Simulation summary

With B2GP-PLYP-D3(BJ)//ωB97X-D3(BJ), we obtain for the gas-phase dissociative electron attachment e⁻ + Co(acac)(C4H6) → Co(C4H6)⁻ + acac (acac: acetylacetonato, ligand: butadiene) (remark: not checked against measurements; a ground state's spin is unsure) an E$_{th}$ (thermochemical, 0 K) of 4.00 eV.
Calculations on the gas-phase dissociative electron attachment e⁻ + VH(vinyl)3 → V(vinyl)3⁻ (rearranged) + H with r2SCAN-D4//ωB97X-D3(BJ) (remark: not checked against measurements) yield an E$_{th}$ (thermochemical, 0 K) of 1.05 eV.
With ωB97M-V//ωB97X-D3(BJ), we obtain for the gas-phase ion-pair formation e⁻ + CoEt(CO)4 → CoEt(CO)3⁻ (rearranged) + CO⁺ + e⁻ (remark: not checked against measurements; the double hybrid and the other functionals disagree) an E$_{th}$ (thermochemical, 0 K) of 13.85 eV.
With r2SCAN-D4//ωB97X-D3(BJ), we obtain for the gas-phase ion-pair formation e⁻ + Te(tBu)Cl → Te(tBu)⁺ + Cl⁻ + e⁻ (remark: not checked against measurements) an E$_{th}$ (thermochemical, 0 K) of 7.04 eV.
Calculations on the gas-phase dissociative ionization e⁻ + LaCl3(NHMe2) → LaCl3⁺ + HNMe2 + 2 e⁻ with CCSD(T)//ωB97X-D3(BJ) (remark: not checked against measurements) yield an E$_{th}$ (thermochemical, 0 K) of 11.68 eV.
Calculations on the gas-phase ion-pair formation e⁻ + AlMe(NMe2)2 → AlMe(NMe2)⁻ + NMe2⁺ (rearranged) + e⁻ with CCSD(T)//ωB97X-D3(BJ) (remark: not checked against measurements) yield an E$_{th}$ (thermochemical, 0 K) of 8.65 eV.
With r2SCAN-D4//ωB97X-D3(BJ), we obtain for the gas-phase dissociative ionization e⁻ + CrCp(NH2) → CrCp⁺ + NH2 + 2 e⁻ (remark: not checked against measurements) an E$_{th}$ (thermochemical, 0 K) of 10.01 eV.
With PBE0-D3(BJ)//ωB97X-D3(BJ), we obtain for the gas-phase dissociative ionization e⁻ + MeSH → SMe⁺ (rearranged) + H + 2 e⁻ (parent molecule: methanethiol) (remark: not checked against measurements) an E$_{th}$ (thermochemical, 0 K) of 11.55 eV.
Calculations on the gas-phase dissociative ionization e⁻ + Fe(CO)3(thf) → Fe(CO)2(thf) + CO⁺ + 2 e⁻ (thf: tetrahydrofuran) with B2GP-PLYP-D3(BJ)//ωB97X-D3(BJ) (remark: not checked against measurements; spin-contaminated) yield an E$_{th}$ (thermochemical, 0 K) of 15.86 eV.
Calculations on the gas-phase dissociative electron attachment e⁻ + Zr(OMe)4(PH3) → Zr(OMe)3(PH3)⁻ (as loosely held pieces) + OCH3 with r2SCAN-D4//ωB97X-D3(BJ) (remark: not checked against measurements) yield an E$_{th}$ (thermochemical, 0 K) of 4.38 eV.
With CCSD(T)//ωB97X-D3(BJ), we obtain for the gas-phase dissociative electron attachment e⁻ + NiCl2(OMe2) → NiCl2⁻ + Me2O (remark: not checked against measurements) an E$_{th}$ (thermochemical, 0 K) of -2.05 eV.
With ωB97M-V//ωB97X-D3(BJ), we obtain for the gas-phase dissociative electron attachment e⁻ + LaCl3(NMe3) → LaCl2(NMe3) + Cl⁻ (remark: not checked against measurements) an E$_{th}$ (thermochemical, 0 K) of 2.17 eV.
Calculations on the gas-phase ion-pair formation e⁻ + MgCp(iPr) → MgCp⁻ + iPr⁺ + e⁻ with CCSD(T)//ωB97X-D3(BJ) (remark: not checked against measurements) yield an E$_{th}$ (thermochemical, 0 K) of 8.74 eV.
Calculations on the gas-phase dissociative electron attachment e⁻ + NbCl4(OtBu) → NbCl4⁻ + OtBu with ωB97M-V//ωB97X-D3(BJ) (remark: not checked against measurements) yield an E$_{th}$ (thermochemical, 0 K) of 0.65 eV.
With CCSD(T)//ωB97X-D3(BJ), we obtain for the gas-phase dissociative ionization e⁻ + Al(MeCp)Me2 → Al(MeCp)Me + CH3⁺ + 2 e⁻ (remark: not checked against measurements) an E$_{th}$ (thermochemical, 0 K) of 13.10 eV.
Calculations on the gas-phase ion-pair formation e⁻ + ScCp2Br → ScCp2⁺ + Br⁻ + e⁻ with B2GP-PLYP-D3(BJ)//ωB97X-D3(BJ) (remark: not checked against measurements) yield an E$_{th}$ (thermochemical, 0 K) of 6.37 eV.
With PBE0-D3(BJ)//ωB97X-D3(BJ), we obtain for the gas-phase dissociative ionization e⁻ + GaCp3 → GaCp2⁺ + Cp + 2 e⁻ (remark: not checked against measurements) an E$_{th}$ (thermochemical, 0 K) of 8.24 eV.
Calculations on the gas-phase dissociative electron attachment e⁻ + NbF4(OiPr) → NbF4 + OiPr⁻ with PBE0-D3(BJ)//ωB97X-D3(BJ) (remark: not checked against measurements) yield an E$_{th}$ (thermochemical, 0 K) of 2.27 eV.
With PBE0-D3(BJ)//ωB97X-D3(BJ), we obtain for the gas-phase dissociative ionization e⁻ + Te(NH2)(NHtBu) → Te(NHtBu)⁺ + NH2 + 2 e⁻ (remark: not checked against measurements; a ground state's spin is unsure) an E$_{th}$ (thermochemical, 0 K) of 9.64 eV.
With CCSD(T)//ωB97X-D3(BJ), we obtain for the gas-phase ion-pair formation e⁻ + P(NMe2)2 → P(NMe2)⁻ + NMe2⁺ (rearranged) + e⁻ (remark: not checked against measurements) an E$_{th}$ (thermochemical, 0 K) of 7.86 eV.
With PBE0-D3(BJ)//ωB97X-D3(BJ), we obtain for the gas-phase dissociative electron attachment e⁻ + Mg(EtCp)(OH) → Mg(EtCp) + OH⁻ (remark: not checked against measurements) an E$_{th}$ (thermochemical, 0 K) of 2.86 eV.
Calculations on the gas-phase dissociative ionization e⁻ + BMe2(hfac) → BMe2⁺ + hfac + 2 e⁻ (hfac: hexafluoroacetylacetonato) with r2SCAN-D4//ωB97X-D3(BJ) (remark: not checked against measurements) yield an E$_{th}$ (thermochemical, 0 K) of 11.52 eV.
Calculations on the gas-phase dissociative electron attachment e⁻ + SbMe2(NHtBu) → SbMe2⁻ + NHtBu with r2SCAN-D4//ωB97X-D3(BJ) (remark: not checked against measurements) yield an E$_{th}$ (thermochemical, 0 K) of 1.56 eV.
With CCSD(T)//ωB97X-D3(BJ), we obtain for the gas-phase dissociative ionization e⁻ + MoCp(OH)2 → MoCp(OH) + OH⁺ + 2 e⁻ (remark: not checked against measurements; a ground state's spin is unsure) an E$_{th}$ (thermochemical, 0 K) of 16.67 eV.